Calculated properties

At the HSE06 level, Rh on C's site in Si2CN4 in Aea2 shows a shortest Rh–N bond length, q = -2 of 1.76 Å, an off-center displacement of Rh (charge state -2) of 1.24 Å, a shortest Rh–N bond length, q = -3 of 1.82 Å and an off-center displacement of Rh (charge state -3) of 1.28 Å.